Calculated properties

AuSc2 (#62) by r²SCAN → imaginary part of the interband dielectric function at 3 eV 13, imaginary part of the interband dielectric function at 5 eV 4.7
PuNi3-type Ni3Y by r²SCAN → bandwidth of hyperbolic dispersion 0.00 eV, average interband contribution to Im(ε) in the 800–2500 nm range 52
TaAgTe4 (#2) by r2SCAN+rVV10 → density of states at the Fermi level with spin-orbit coupling 0.18 per eV per atom
NpLaK2O6 (#225) by r²SCAN → calculated minimum direct band gap 1.39 eV, calculated energy gap including spin-orbit interaction 0.99 eV